WRu<sub>4</sub>Al<sub>3</sub> in I4/mmm by optB88-vdW → density of states N(E) averaged over approximately E<sub>F</sub> ± 0.4 eV 0.364 states/eV per atom
Ru<sub>3</sub>Rh in P6<sub>3</sub>/mmc, platinum atom occupying a ruthenium lattice site (Pt<sub>Ru</sub>), 1 in 18 by DFT-PBEsol → substitutional energy 0.10 eV
Ti<sub>5</sub>Co<sub>4</sub>Cu in P4/mmm by DFT-PBEsol → elastic stiffness constant C<sub>13</sub> 146.6 GPa, elastic stiffness constant C<sub>33</sub> 162.4 GPa, elastic stiffness constant C<sub>44</sub> 61.71 GPa, highest spin moment of any atom 0.725 μ_B, Hill-averaged Poisson ratio 0.384, polycrystalline longitudinal elastic wave velocity v<sub>l</sub> 5.608 km/s
BaSiF<sub>6</sub> in Fm-3m, (1 1 0) face, 6.0 Å film by r2SCAN-L (remark: doubtful: it includes the strain energy of another functional's geometry) → surface formation energy 0.47 J m-2
InAlTe3 in P21/c, (010) surface, 8.1 Å film by DFT-HSE06 → electron affinity (EA) 4.00 eV
RbK2MoSe4 in I-42m by DFT-r2SCAN → net magnetization 0.12 μ_B/atom
YNi<sub>4</sub>In in F-43m, neutral indium-site vacancy (V<sub>In</sub>), 24-atom cell by DFT-r2SCAN → mean outward relaxation of the nearest neighbours around the defect -0.009 Å, largest host-atom relaxation distance 0.327 Å
CdTe in Pnma, (0 0 1) face, 15.3 Å film by DFT-r2SCAN → surface formation energy 0.16 J m-2